Simulation summary

With PBE+D3, we obtain for Ga2PAs in R3m (at the lattice parameters of In2PAs) a lowest q = 0 optical phonon frequency ν_opt (minus sign if imaginary) of 81.85 cm-1.

With DFT (PBEsol), we obtain for RuIrGeSi in P4mm (-0.5% biaxial strain in the (001) plane) an average DOS within approximately ±0.2 eV of the Fermi level of 0.438 states/eV per atom, a mean magnitude of the group velocity on the Fermi surface of 5.375 10⁵ m/s, an E_strain of 0.556 meV per atom and a mean in-plane normal stress in the tension-positive convention of -1.672 GPa.

With DFT (PBEsol), we obtain for Ca2SnSb in Amm2 a length of lattice vector a of 4.222 Å, a b of 4.703 Å, a c lattice constant of 11.65 Å, a density ρ of 4.604 g/cm3, an average nearest-neighbor distance of 3.098 Å and a shortest center-to-vertex distance in the Ca coordination polyhedron of 3.175 Å.

Calculations on K2LiSb in Cmcm with DFT (PBE) yield an average electron effective mass of 0.16 m_e.